Crystal, Space group, System, Method, Remark, Result
"cation–anion codoped Pca2₁ HfO2 (Al on 6.25% of cation sites, F on 3.12% of anion sites)", -, "zero external stress, one Hf30Al2O62F2 SQS supercell, one domain, index 1 for the long axis and 3 for the polar axis, pointing along P relative to fluorite", r2SCAN, not checked against measurements, stiffness tensor element c44 80 GPa; stiffness tensor element c55 71 GPa; stiffness tensor element c66 116 GPa
amorphous 4:1:1 indium-gallium-zinc oxide, -, "O atom (bonded to 3 In and 1 Zn; 3.55 Å from the defect) at an O vacancy (charge +2; the missing O was bonded to 2 In and 2 Ga; nearest metals Ga at 2.2 Å, In at 2.3 Å, In at 2.5 Å, Ga at 2.8 Å and Zn at 3.3 Å)", r2SCAN, "not checked against measurements; a learned potential made the glass; includes a lasting rearrangement of the glass; without the cell's charged background, about 0.2 eV higher per unit of positive charge; with the core hole its sign may differ", initial-state contribution to the O 1s binding energy shift from the average over O atoms in the defect-free film 0.70 eV; change in the atom's initial-state O 1s binding energy on introducing the defect 0.04 eV
single gas-phase pair of neutral N and Tc atoms, -, in the lowest electronic state located, scalar-relativistic r2SCAN, -, highest occupied molecular orbital energy at a separation of 0.15 Å -3.68 eV; highest occupied molecular orbital energy at a separation of 0.2 Å -3.07 eV; highest occupied molecular orbital energy at a separation of 0.25 Å -5.54 eV; highest occupied molecular orbital energy at a separation of 0.3 Å -5.32 eV; highest occupied molecular orbital energy at a separation of 0.35 Å -4.94 eV; highest occupied molecular orbital energy at a separation of 0.4 Å -4.60 eV
diamond cubic elemental silicon, -, "substitutional In dopant, ground-state configuration in each charge state", HSE06, -, minimum principal component of the elastic dipole tensor for q = 0 (positive = expansive) 2.5 eV; intermediate eigenvalue of the elastic dipole tensor in charge state 0 (positive for lattice expansion) 9.7 eV; largest principal value of the elastic dipole tensor in charge state 0 (positive for lattice expansion) 9.7 eV
a-Si3N4 with an areal density of 4.3 per nm² for NH2 and 4.3 per nm² for NH, -, "reaction N-H* + TiCl4 → N-TiCl3* + HCl at a full inhibitor layer of acetylacetone (enol) (bound by Hacac + NH2* → C5H7O2* + NH3; 3.4 per nm²), less one molecule per cell,, 1.16 nm² periodic slab model", rev-vdW-DF2//r2SCAN+rVV10, not checked against measurements; its edge-sharing tetrahedra may be unusually reactive; one patch of a glass that a learned potential made; the slab has a lower form, "apparent barrier (transition state vs. separated reactants) 1.19 eV; activation energy from the adsorbed state 2.13 eV; final-state energy with products adsorbed, relative to reactants at infinite separation 1.04 eV; reaction energy between isolated reactants and isolated products 0.68 eV"
MoCl2(a) → MoCl(a) + Cl(a) on the Mo(321) facet, -, -, harmonic transition-state theory on r2SCAN+rVV10//rev-vdW-DF2, the same calculation in rev-vdW-DF2 missed its lab check on barriers, "200 °C forward rate constant, log10(k/s⁻¹) 11.7; 300 °C forward rate constant, log10(k/s⁻¹) 11.9; 400 °C forward rate constant, log10(k/s⁻¹) 12.1; log10 of the backward rate constant in site⁻¹ s⁻¹ at 300 °C and unit coverages 8.0"
"Cu (111), bare", -, "HfCl4 adsorbed on a full inhibitor layer of benzenethiol (bound by PhSH → C6H5S* + ½ H2; 5.4 per nm²), surface cell area 1.48 nm², p = 10 Pa", transition-state theory on optB88-vdW//r2SCAN+rVV10, not checked against measurements; with estimated vibrations, "log10 θeq of the intact molecule at 250 °C, neglecting reactions -8.8"
magnesium aluminium oxide spinel, -, "Mg-site Fe, chemical potentials referenced to the elemental phases", rev-vdW-DF2 with HSE06 band edges, not checked against measurements, defect formation energy at mid-gap 3.96 eV; lowest-formation-energy charge state at midgap 1 e
"N-adsorbed Ni(100) (θ = 4.2 N/nm², initially adsorbate-free surface)", -, in-plane supercell area: 0.96 nm2, r2SCAN+rVV10, its electronic state is in doubt, back-bond scission count per cell 0.0
"TiN (100), bare", -, "reaction RuCp2 → C10H9Ru* + H* (by C-H scission, with the H going to the surface's N; RuCp2 = bis(cyclopentadienyl)ruthenium) at a full inhibitor layer of ethanol (bound by EtOH → C2H5O* + ½ H2; 6.7 per nm²), surface cell area 1.78 nm², p = 10 Pa", transition-state theory on r2SCAN+rVV10, "not checked against measurements; from a constrained structure, not a true saddle; the final products' energy is unknown; with estimated vibrations", "log10 of the net rate per site in s⁻¹ at 150 °C, for this reaction in the absence of competing ones -41.8; log10 of the net rate per site in s⁻¹ at 250 °C, for this reaction in the absence of competing ones -33.7; log10 of the net rate per site in s⁻¹ at 350 °C, for this reaction in the absence of competing ones -28.2"
zircon-type hafnium(IV) silicate, -, "Si-site P, charge -2, spin 1/2, about C1 symmetry, nucleus: O with 2 Hf at 1.93 to 2.01 Å, 2.62 Å from the atom with the most spin", r2SCAN on HSE06 geometries, this charge is never the stable one; in a test radical the isotropic part was over 25% off the all-electron value, ¹⁷O isotropic hyperfine coupling constant -33.2 MHz; ¹⁷O anisotropic hfi parameter (A∥ − a)/2 -3.07 MHz
reaction cyclo[CH(SiCl2)CHCHCHCH]* → cyclo[CH(SiCl)CHCHCHCH]* + Cl* on Si-terminated hexagonal MoSi2(10-11), -, -, rev-vdW-DF2, not checked against measurements, ΔE of reaction with adsorbates at infinite separation -0.37 eV
SiHCl2(ads) on CoSi2(111) with Si termination, -, -, RPBE//rev-vdW-DF2, the same calculation in rev-vdW-DF2 missed its lab check, "formation energy taking HCl(g), SiH4(g) and H2(g) as reference states -1.74 eV"
"the aqueous conversion of [Sn(OH)2(H2O)4]²⁺ (octahedral, singlet) to [Sn(OH)2(H2O)5]²⁺ (pentagonal bipyramidal, singlet)", -, balanced by liquid water, ωB97M-V/SMD//B3LYP-D4 with no outer waters, not checked against measurements, standard free energy change ΔG° at 25 °C 10.8 kJ/mol
gas-phase reaction Ge(tBu)Cl3 → GeCl3 + tBu, -, -, r2SCAN-D4//PBE0-D3(BJ), -, bond-breaking enthalpy at 298 K 269.7 kJ/mol
zinc-blende aluminium arsenide, -, "Al-site vanadium, neutral defect with 2 unpaired electrons", PBEsol, -, on-site IFC of V (isotropic) 11.5 eV/Å²
gaseous Co(SiCl3)(CO)4, -, name: tetracarbonyl(trichlorosilyl)cobalt, ωB97M-V//ωB97X-D3(BJ), not checked against measurements; the double hybrid and the other functionals disagree, ionisation energy (vertical) 8.84 eV; adiabatic ionization energy 7.93 eV; vertical electron affinity 0.59 eV; electron affinity (adiabatic) 1.46 eV; E(neutral) − E(anion) at the anion's equilibrium geometry 2.46 eV
the gas-phase dissociative ionization e⁻ + GeMe3(CF3) → GeMe2(CF3)⁺ + CH3 + 2 e⁻, -, -, PBE0-D3(BJ)//ωB97X-D3(BJ), not checked against measurements, thermochemical threshold at 0 K 10.59 eV
La interstitial in carbon-doped oxide (SiCOH) with CH3:Si = 2:3, -, "net charge +2, Fermi energy at midgap, cell average over ground-state sites", HSE06 on r2SCAN geometries, not checked against measurements; the glass is a bond-switching model, solution energy relative to a free La atom -3.63 eV
fourth intermediate in the aqueous cleavage of the Si-O bond of Si(NH2)2(OH)-OSiH3 (a cluster model of silicon oxynitride) by HF, -, "3 further explicit waters, etchant at 1 mol/L, associative path; at this point: adduct", B3LYP-D4/C-PCM, -, interatomic distance r(Si-O) for the bond to the departing group 1.741 angstrom; Si-F bond length (entering group) 1.738 angstrom; new bond–leaving group bond angle 90 °
substitutional Hf at a site 2.2 Å below the Nb(110) surface, -, -, RPBE on rescaled rev-vdW-DF2 geometries, the same calculation in rev-vdW-DF2 missed its lab check on pure metals, "E_sub (Hf replacing Nb, solid Hf and Nb as references) 0.27 eV; energy of segregation from the corresponding site 4.6 Å deep to this site (negative if favorable) 0.01 eV"
one Zr atom on free-standing monolayer 1H-MoS2 with one S vacancy in the upper face, -, where it lands from above, r2SCAN+rVV10, -, "Bader charge of Zr 1.37 e; Hirshfeld spin population of Zr, N↑ − N↓ 0.00 μB; net spin magnetization 0 μB; r_min(Zr–Mo) 2.72 angstrom"
Sc2RuIn intermetallic, "P4/mmm, #123", -, r2SCAN with spin–orbit coupling + Boltzmann transport, the same calculation in r2SCAN missed its lab check, "electrical resistivity due to phonon scattering at 673 K, current along a 44.8 micro-ohm cm; electrical resistivity due to phonon scattering at 673 K, current along c 21.5 micro-ohm cm; ρph,avg at 673 K (average over directions) 32.9 micro-ohm cm"
gaseous Ni(dmamp)2⁺, -, cation of: bis(1-dimethylamino-2-methyl-2-propoxo)nickel, ωB97M-V//ωB97X-D3(BJ), -, ground-state spin multiplicity (2S + 1) 2